Calculated properties

| compound | theory | remark | energy of the substitutional Ta above the most stable state of Ta there [eV] | energy of the pair of substitutional Ta and a vacancy on Ru sites above the most stable state of Ta there [eV] | energy of the Ta interstitial or interstitialcy above the most stable state of Ta there [eV] |
|---|---|---|---|---|---|
| diffusion of Ta along the (112̄3)[11̄00] symmetric tilt GB in hcp Ru | DFT (PBEsol) | the same calculation in r2SCAN missed its lab check | 0.00 | 1.62 | 1.78 |